Calculated properties

compound & case & theory & remark & nuclear quadrupole coupling constant C_Q of ¹⁷O [MHz] \\
\hline
amorphous InGaZnO$_{4}$ generated with a cooling rate of 270 K/ps & O atom (bonded to 1 In, 1 Ga and 1 Zn; 2.52 Å from the defect) at interstitial H (charge -1; as H on metal; nearest metals In at 1.8 Å, Zn at 2.0 Å, Zn at 2.5 Å, Ga at 3.2 Å and Zn at 3.2 Å) & HSE06 on r2SCAN geometries & such values missed their lab check; a learned potential made the glass; usually not the lowest form at this charge; includes a lasting rearrangement of the glass & 6.39 \\